Calculated properties

We ran HSE on Ra2GdAg5S6 (radium gadolinium silver sulfide) (C2/m, #12) and found that its theoretical band gap is 2.3 eV.
We ran HSE on TlAgHgF6 (P42nm) and found that its theoretical band gap is 1.2 eV.